Calculated properties

the reaction Al(CH3)3* + PtF6* → Al(CH3)3F* + PtF5* on Pt(111); optB88-vdW//rev-vdW-DF2 (remark: this method puts whole depositions too far uphill; a bond is so stretched that an adsorbate may be little more than its pieces); reaction energy (each species adsorbed separately): -1.92 eV
C2H6* → C2H5* + H* on η2-CuAl(001) (Al/Cu-terminated, axis convention b < c < a); RPBE//rev-vdW-DF2 (remark: not checked against measurements); reaction energy (each species adsorbed separately): 0.15 eV
Si(100)-(2×1), with one F on each dimer atom, etch step (*Ge)2(*SiF)SiF + F(g) → (*Ge)(*SiF)SiF2 + *Ge• (F• breaking the Si-Ge back bond, from the Si side; Ge in place of two of the site's Si neighbours), 1.18 nm² cell; rev-vdW-DF2//r²SCAN+rVV10 (remark: not checked against measurements; its electronic state is in doubt); reaction energy (from the separated reactants to the product): -4.07 eV
β-Si3N4(0001) with 6.0 NH2 and 6.0 NH per nm², etch step (*N)HfF3 + HCl(g) → *NH + HfClF3(g) (HCl breaking the last Hf-N back bond; once the site has reacted with 2 HF; Hf in place of the reacting Si atom; the site also has a dative bond to *NH2), 1.50 nm² cell; RPBE//r²SCAN+rVV10 (remark: not checked against measurements); reaction energy (from the separated reactants to the separated products): -0.35 eV; reaction energy (from the separated reactants to the adsorbed products, before desorption): -0.87 eV; desorption energy of the gaseous product: 0.52 eV
O-transfer step from adsorbed CH3NC(CH3)NCH2O to the Cu(111) surface, CH3NC(CH3)NCH2O* → CH3NC(CH3)NCH2* + O*; optB88-vdW//rev-vdW-DF2 (remark: not checked against measurements); reaction energy (each species adsorbed separately): 0.75 eV
amorphous SiO2 with 4.1×10¹⁴ OH/cm², reaction O-H* + O-Ni(acac)* → (O)2Ni* + Hacac (later ligand exchange; following O-H* + Ni(acac)2 → O-Ni(acac)* + Hacac; the grafted Ni is bonded to one O, one OH and one Si of the surface), 1.45 nm² cell; r²SCAN+rVV10 (remark: not checked against measurements; a second program differs on some of this step's energies; a structure isn't fully relaxed; its electronic state is in doubt; one patch of a glass that a learned potential made); reaction energy (to the separated products): 2.94 eV; desorption energy of the gaseous product: 2.14 eV
otherwise unpassivated GaN(10-10) surface, reaction H2O(g) + H* → OH* + H2(g) (exchange with a surface group; the molecule's H atom bonds to the surface group's H atom, and the rest of the molecule stays on the surface) at a surface Ga atom, 1.32 nm² cell; RPBE//r²SCAN+rVV10 (remark: not checked against measurements); reaction energy (from the separated reactants to the separated products): -0.34 eV
H-transfer step from adsorbed CC(O)CCHO to the Ir(100) surface, CC(O)CCHO* → CC(O)CCO* + H*; optB88-vdW//rev-vdW-DF2 (remark: not checked against measurements); reaction energy (each species adsorbed separately): 0.19 eV
decomposition of chemisorbed or physisorbed AlClF to surface-bound AlF and Cl on Al/Ru-terminated RuAl(110); rev-vdW-DF2 (remark: this method puts whole depositions too far uphill); reaction energy (each species adsorbed separately): -0.16 eV
amorphous As2Se3, reaction Se-Se + HCl → Se-Cl + H-Se of one molecule with one Se-Se bond, at one 2.35 Å bond picked for a low transition state and for a low product, with the attacked Se bonded to 1 Se and 1 As, and the leaving Se to 1 Se and 1 As at an angle of 92° to the bond; rev-vdW-DF2 on r²SCAN+rVV10 geometries (remark: the same calculation in r2SCAN+rVV10 missed its lab check on reaction energies; a learned potential made the glass); reaction energy (from the free gas and the empty glass, negative if favourable): 0.14 eV
the reaction cyclo[C(CH3)(SiH3)CHCHCHCH]* → cyclo[C(CH3)(SiH2)CHCHCHCH]* + H* on Si-terminated HfSi(210) (axes b < c < a); optB88-vdW//rev-vdW-DF2 (remark: not checked against measurements); reaction energy (each species adsorbed separately): 0.18 eV
H-terminated InN(000-1) apart from the reaction site, reaction SiH3* + H* → SiH4(g) (recombinative desorption) at two neighbouring top atoms (N-SiH3 and N-H), H on three top atoms in four, 1.30 nm² cell; rev-vdW-DF2//r²SCAN+rVV10 (remark: not checked against measurements); reaction energy (to the separated products): 5.16 eV
elementary step SiH3Cl* → SiH2Cl* + H* on NbSi2(10-12) (Si termination) with CH3 pre-adsorbed at 7.8 per nm², 1.53 nm² cell; r²SCAN+rVV10//rev-vdW-DF2 (remark: not checked against measurements; the surface itself rearranges; the layer rearranges into a higher form than its reference, and a lower one may exist; may include a further rebuilding of the surface); reaction energy (each species adsorbed separately): -0.45 eV
reaction MoH2Cp2* → MoH2(cyclo[CCHCHCHCH])(Cp)* + H* on Mo(110); RPBE//rev-vdW-DF2 (remark: this method puts whole depositions too far uphill; an adsorbate's ring lies on the surface, and has nearly left its metal); reaction energy (each species adsorbed separately): -0.92 eV
reaction Ru(acac)2(CO)2* + O* → Ru(acac)(CO)2* + CH3C(O)2CHC(CH3)O* on Ru(10-15), acac: acetylacetonate; RPBE//rev-vdW-DF2 (remark: this method puts whole depositions too far uphill); reaction energy (each species adsorbed separately): -0.91 eV
the reaction Al(CH3CH(CH2)CH3)2(Cp)* → Al(CH3CH(CH2)CH3)2* + (Cp)* on Al-terminated Ni2Al3(10-11); RPBE//rev-vdW-DF2 (remark: this method puts whole depositions too far uphill; an adsorbate's ring lies on the surface, and has nearly left its metal); reaction energy (each species adsorbed separately): -0.79 eV
bare wurtzite ZnO(10-10), ligand transfer O* + SOBr2 → O-SOBr* + Br*, which hands Br to a top Zn atom (originally bonded to 3 O), 1.34 nm² cell; RPBE//r²SCAN+rVV10 (remark: not checked against measurements; other bonds change too); reaction energy (from the separated reactants to the product): -1.81 eV
H-transfer step from adsorbed CH3O to the Rh(100) surface, CH3O* → HCHO* + H*; rev-vdW-DF2 (remark: not checked against measurements); reaction energy (each species adsorbed separately): -0.36 eV
the reaction SiCl3* → SiCl2* + Cl* on Mo/Si-terminated tetragonal MoSi2(110); optB88-vdW//rev-vdW-DF2 (remark: not checked against measurements); reaction energy (each species adsorbed separately): -0.20 eV
the reaction Ti(CH3)Cl3* + Si* → Ti(CH3)Cl2* + SiCl* on Si/Ti-terminated Ti5Si3(0001); rev-vdW-DF2 (remark: this method puts whole depositions too far uphill; the program warned about an electronic state); reaction energy (each species adsorbed separately): -0.44 eV
Mo(CO)3* dissociation to Mo(CO)2* + CO* on Mo5Si3(110)-Si; r²SCAN+rVV10//rev-vdW-DF2 (remark: this method puts whole depositions too far uphill); reaction energy (each species adsorbed separately): -0.11 eV
SiIN(C(CH3)(NCH3))(CH3)* → Me-amd* + SiI* on the Co/Si-terminated CoSi2(110) surface, Me-amd: N,N'-dimethylacetamidinate; rev-vdW-DF2 (remark: not checked against measurements); reaction energy (each species adsorbed separately): -0.59 eV
amorphous SrTiO3 network, reaction Ti-O + NH3 → Ti-NH2 + H-O of one molecule with one Ti-O bond, at one 1.77 Å bond picked for a low transition state, with the attacked Ti bonded to 5 O, and the leaving O to 1 Ti and 3 Sr at angles of 91°, 100° and 147° to the bond; r²SCAN+rVV10 (remark: this method missed its lab check on reaction energies; a learned potential made the glass; other bonds change too; the search is unsure in glasses with a metal; the attacked bond doesn't fully break); reaction energy (from the free gas and the empty glass, negative if favourable): 0.03 eV
reaction Zr(CH3)2Cp2* + H* → Zr(CH3)Cp2* + CH4* on Si-terminated ZrSi2(021) (axes c < a < b); RPBE//rev-vdW-DF2 (remark: this method puts whole depositions too far uphill); reaction energy (each species adsorbed separately): -0.18 eV
the reaction SiI2N(CH3)2* → N(CH3)2* + SiI2* on Si/Ti-terminated C54-TiSi2(131) (axes a < b < c); r²SCAN+rVV10//rev-vdW-DF2 (remark: not checked against measurements; an adsorbate has partly split); reaction energy (each species adsorbed separately): 0.22 eV
Ta(CH3O)4* dissociation into Ta(CH3O)3* + CH3O* on the nitrogen-terminated (10-11) surface of ε-TaN; r²SCAN+rVV10//rev-vdW-DF2 (remark: this method puts whole depositions too far uphill); reaction energy (each species adsorbed separately): -0.20 eV
dissociation of adsorbed H2 into 2 adsorbed H on Al-terminated Al3Ta(110) precovered with I at 2.9 atoms/nm², 1.4 nm² cell; r²SCAN+rVV10//rev-vdW-DF2 (remark: not checked against measurements); reaction energy (each species adsorbed separately): -0.63 eV
reaction Hf(NH2)Cp2Cl* → Hf(NH2)Cp2* + Cl* on Hf/N-terminated HfN(100); rev-vdW-DF2 (remark: this method puts whole depositions too far uphill); reaction energy (each species adsorbed separately): 0.10 eV
amorphous Hf2Si2O5N2, reaction Si-O + HBr → Si-Br + H-O of one molecule with one Si-O bond, at one 1.61 Å bond picked for a low transition state, with the attacked Si bonded to 3 O and 1 N, and the leaving O to 2 Si at an angle of 176° to the bond; r²SCAN on r²SCAN+rVV10 geometries (remark: the same calculation in r2SCAN+rVV10 missed its lab check on reaction energies; a learned potential made the glass; other bonds change too; the search is unsure in glasses with a metal; the attacked bond doesn't fully break); reaction energy (from the free gas and the empty glass, negative if favourable): 1.42 eV
otherwise H-covered Ge(001)-2×1, reaction SnCl3* + H* → SnCl2* + HCl(g) (elimination from an adsorbed fragment; the group's Cl leaves with the other site's H) at the two atoms of one dimer (Ge-SnCl3 and Ge-H), 2.56 nm² cell; HSE06-D3(BJ)//r²SCAN+rVV10 with a ωB97M-V cluster correction (remark: not checked against measurements; the path's product lies well above the lowest; the surface rearranged as it relaxed); reaction energy (to the separated products): 2.25 eV; reaction energy (to the adsorbed products, before desorption): 2.01 eV; desorption energy of the gaseous product: 0.23 eV
formation of SiH2CH3* and H* from SiH3CH3* on the Co/Si-terminated CoSi(100) slab with PF3 preadsorbed at a surface density of 4.3 nm⁻², 1.17 nm² cell; rev-vdW-DF2 (remark: not checked against measurements); reaction energy (each species adsorbed separately): 0.11 eV
otherwise hydrogen-terminated Ge(001) 2x1 surface, reaction B2H6(g) → BH3* + BH3(g) (dissociative adsorption; one BH3 stays on the B atom) at the two atoms of one dimer (bare Ge and bare B), 2.56 nm² cell; RPBE//r²SCAN+rVV10 (remark: not checked against measurements); reaction energy (from the separated reactants to the separated products): 0.31 eV